First-principles data

When the gas-phase reaction SrCp2 + HF → SrCpF + CpH is calculated with PBE0-D3(BJ), the imaginary frequency of the transition state (absolute value) is 832 1/cm, the internuclear distance of the partially broken F-H bond in the activated complex is 1.226 Å, the internuclear distance of the partially broken Sr-C bond in the activated complex is 3.001 Å, the C-H distance of the forming bond at the TS is 1.347 Å and the Sr-F distance of the forming bond at the TS is 2.351 Å.
When a Zn atom (neighbours O at 1.88, 1.95 and 2.05 Å; H at 1.75 Å; nearest metal Zn at 2.62 Å; 1.75 Å from the defect) at an O vacancy holding two H (charge 0; as two H on metals; the missing O was bonded to 1 In, 1 Ga and 2 Zn; nearest metals Ga at 1.8 Å, Zn at 2.0 Å, In at 2.2 Å, Zn at 2.3 Å and In at 3.6 Å) in a-InGaZnO4 obtained at a quenching rate of 270 K ps⁻¹ is calculated with LAK ΔSCF on r2SCAN geometries (remark: not checked against measurements; a learned potential made the glass), the Zn 2p chemical shift in binding energy, referenced to the average of all Zn sites in the defect-free film is 0.17 eV.
When an ordered monolayer of the aminosilane C16H34F3NSi (O-H* + R-SiMe2(NMe2) → O-SiMe2R* + HNMe2, R = 12,12,12-trifluorododecyl) on SiO2(0001) (α-quartz, 9.7 geminal SiOH/nm²) is calculated with BEEF-vdW on rev-vdW-DF2 geometries (remark: this kind of calculation missed its lab check), the grafting density giving the lowest per-molecule energy (of 1.95, 2.44 and 3.25) is 1.95 molecules/nm².
We ran r2SCAN + Boltzmann transport with a constant relaxation time on pyrite-type PtSb2 [Pa-3] (r2SCAN structure) (remark: this method missed its lab check on Hall coefficients for a constant mean free path; its Fermi surface is small, so slight doping could change this greatly; it has a gap, or nearly one, in some functional, so may be no metal; the mean Hall coefficient's sign depends on the scattering that is assumed) and found that its initial slope dρ_H/dB of the ordinary Hall resistivity at 295 K (negative if electron-like) is -17.3 ×10⁻¹⁰ m³/C.
When an In atom (bonded to 6 O at 2.08 to 2.34 Å) in amorphous In-Ga-Zn oxide (In:Ga:Zn = 2:1:2) (defect-free, quenched sample 2) is calculated with LAK on r2SCAN geometries (remark: such values missed their lab check, which had only other elements; a learned potential made the glass), the nuclear quadrupole interaction constant C_Q(¹¹⁵In) is 199 MHz.
We ran r2SCAN-D4//ωB97X-D3(BJ) on the gas-phase dipolar dissociation e⁻ + AsCl → As⁺ + Cl⁻ + e⁻ (remark: not checked against measurements; an atom's spin-orbit lowering may be too small) and found that its thermodynamic threshold (T = 0 K) is 9.69 eV.
When GeH4 adsorbed on H-terminated Si(111), with one H on each top Si atom (coverage 0.87 per nm², intact) is calculated with r2SCAN+rVV10 (remark: not checked against measurements), the adsorption energy (negative if bound) is -0.12 eV.
When InBi intermetallic [P4/nmm] is calculated with PBEsol + Boltzmann transport with electron-phonon scattering (remark: the same calculation in r2SCAN missed its lab check; without dispersion, so weakly bound layers or chains may lie too far apart), the a-axis phonon-limited resistivity at 295 K is 23.8 micro-ohm cm, the c-axis phonon-limited resistivity at 295 K is 42.0 micro-ohm cm, the phonon-limited resistivity 3/Tr(σ) at 295 K is 27.8 micro-ohm cm and the electron mean free path λ at 295 K, from the ρλ product and the phonon-limited resistivity is 9.44 nm.
When the reaction cyclo[CH(SiCl2)CHCHCHCH]* → (Cp)* + SiCl2* on Si-terminated C54-TiSi2(111) is calculated with RPBE//rev-vdW-DF2, the Ea from the adsorbed reactant is 0.49 eV.
When monoclinic (P21/c) Hf0.5Zr0.5O2 with Ge on 6.25% of the cation sites and uncompensated vacancies on 3.12% of the O sites (stress-free, one quasi-random Hf15Zr15Ge2O62 cell) is calculated with DFT-HSE06 (remark: not checked against measurements), the pseudocubic short-axis length is 5.138 Å, the intermediate edge length of the pseudocubic cell is 5.178 Å and the longest pseudocubic lattice constant is 5.325 Å.
When GaAs (F-43m) with Te on 3.7% of the As sites (8.1×10²⁰ cm⁻³) (periodic array of neutral dopants, at the undoped r2SCAN lattice, no spin-orbit coupling) is calculated with TASK on r2SCAN geometries (remark: not checked against measurements), the EF relative to the CB edge (undoped host, rigid bands, equal number of added electrons) is 0.693 eV and the DOS at the Fermi level in the rigid-band approximation (undoped host, same electron density) is 3.7e+21 per eV per cm³.
We ran r2SCAN on r2SCAN+rVV10 geometries on a Cl atom (bonded to Ta) of intact adsorbed TaCl5 on bare Ir(111) (coverage 0.98 per nm²) and found that its ground-state Bader charge of Cl is -0.54 e.
We ran rev-vdW-DF2 on Cp-covered Al/Co-terminated CoAl(110) (0.91 nm² cell) and found that its work function at a coverage of 1.1 per nm² is 4.26 eV, its average Bader charge per adsorbate at a coverage of 1.1 nm⁻² is -1.02 e, its work function at a coverage of 2.2 per nm² is 3.93 eV, its average Bader charge per adsorbate at a coverage of 2.2 nm⁻² is -1.11 e, its work function at a coverage of 3.3 per nm² is 3.82 eV and its average Bader charge per adsorbate at a coverage of 3.3 nm⁻² is -0.86 e.
When lone antimony atom on a free-standing one-layer 1T-SnS2 membrane with one missing S atom in the top face is calculated with rev-vdW-DF2 on r2SCAN+rVV10 geometries (remark: not checked against measurements), the penetration barrier from above, relative to the landing site is 1.94 eV and the crossing barrier from the lower face to the upper face, with the landed adatom as initial state is 1.75 eV.
When the gas-phase dissociative electron attachment e⁻ + BH2Ph → BHPh⁻ + H is calculated with CCSD(T)//ωB97X-D3(BJ) (remark: not checked against measurements), the thermodynamic threshold (T = 0 K) is 3.85 eV.
We ran r2SCAN+rVV10//rev-vdW-DF2 on the dissociation step *CH3C(CH2)NC(CH2)N → *CH3CCH2 + *CH2C(N)N on the (111) facet of NiSi terminated by both Ni and Si (remark: the same calculation in rev-vdW-DF2 missed its lab check) and found that its Ea from the adsorbed reactant is 1.27 eV.
When the reaction AlHBr* → AlH* + Br* on Mo(110) is calculated with r2SCAN+rVV10//rev-vdW-DF2 (remark: the same calculation in rev-vdW-DF2 missed its lab check; a bond is so stretched that an adsorbate may be little more than its pieces; no saddle, as the path falls straight to the products), the peak energy of the proposed reaction pathway with respect to the adsorbed reactant is 0.06 eV.
When gaseous GaMe2(NC4H8)⁺ (doublet, cation of: dimethyl(pyrrolidino)gallium) is calculated with ωB97X-D3(BJ), the Ga–C distance (center to ligand) is 1.932 Å, the interatomic distance d(Ga-N) is 2.027 Å, the C–Ga–C angle is 145 deg and the C-Ga-N bond angle is 108 deg.
We ran rev-vdW-DF2 on SiH(ads) on CoSi(100), mixed Co–Si termination (1.17 nm² cell) and found that its work function at a coverage of 0.9 per nm² is 4.97 eV, its average Bader charge per adsorbate at a coverage of 0.9 nm⁻² is 0.08 e, its work function at a coverage of 2.6 per nm² is 4.75 eV, its average Bader charge per adsorbate at a coverage of 2.6 nm⁻² is 0.17 e, its work function at a coverage of 5.1 per nm² is 4.66 eV and its average Bader charge per adsorbate at a coverage of 5.1 nm⁻² is 0.18 e.
We ran transition-state theory on rev-vdW-DF2//r2SCAN+rVV10 on the ligand transfer O* + TiF4 → O-TiF3* + F*, which hands F to a top Hf atom (originally bonded to 5 O) on uncovered amorphous HfO2 surface (1.19 nm² cell) (remark: not checked against measurements; a higher saddle may lie on the way; a ligand has nearly transferred in the adsorbed state; one patch of a glass that a learned potential made) and found that its log10 of the first-order rate constant in s⁻¹ for reaction of the adsorbed reactant at 150 °C is 2.1, its log10 of the first-order rate constant in s⁻¹ for reaction of the adsorbed reactant at 250 °C is 4.1 and its log10 of the first-order rate constant in s⁻¹ for reaction of the adsorbed reactant at 350 °C is 5.5.
When the reaction Ta-N + H2O → Ta-OH + H-N of one molecule with one Ta-N bond in non-crystalline Ta3N5 (at one 1.91 Å bond picked as typical, with the attacked Ta bonded to 4 N, and the leaving N to 3 Ta at angles of 109° and 133° to the bond, before the molecule comes) is calculated with r2SCAN+rVV10 (remark: a learned potential made the glass), the Bader charge on Ta at the site of attack is 2.43 e and the partial charge (Bader) on the leaving N is -1.47 e.
When a periodically ordered alloy containing 1 C_Ga per 8 Ga lattice sites in gallium arsenide (GaAs) [F-43m] (neutral Ga7CAs8 cell of symmetry F-43m, in tension along [111], other stresses relaxed) is calculated with DFT-r2SCAN (remark: the structure may change to another form before the highest stress; run without spin, though a magnetic state lies lower at the highest stress), the lateral strain in the [1-10] direction at 22.5% elongation is -1.8 %.
When the dissociation of gaseous Ru(CO)4(OH2) into Ru(CO)3(OH2) and CO is calculated with B2GP-PLYP-D3(BJ)//ωB97X-D3(BJ) (remark: not checked against measurements), the BDE at 0 K is 1.05 eV.
When the aqueous cleavage of the Si-N bond of SiH2(NH2)-NHSiH3 (a cluster model of hydrogen-rich nitride or polysilazane) by water (3 further explicit waters, in pure water, associative path) is calculated with r2SCAN-D4/SMD//B3LYP-D4 (remark: this method missed its lab check), the Gibbs free energy change from the separated reactants to the product complex at 25 °C is -41.7 kJ mol⁻¹.